Simulation summary

formula & symmetry & system & theory & Mo-Si bond length (most elongated bond of this type) under a shear strain of 0% [Å] & Mo-Si bond length (most elongated bond of this type) under a shear strain of 1.4% [Å] & Mo-Si bond length (most elongated bond of this type) under a shear strain of 3.5% [Å] & Mo-Si bond length (most elongated bond of this type) under a shear strain of 7% [Å] & Mo-Si bond length (most elongated bond of this type) under a shear strain of 10.5% [Å] & Mo-Si bond length (most elongated bond of this type) under a shear strain of 14% [Å] \\
\hline
Mo5Si3 & I4/mcm & W5Si3-type structure, in shear on (110) along [001], other stresses relaxed & r2SCAN & 2.587 & 2.602 & 2.625 & 2.669 & 2.721 & 2.784 \\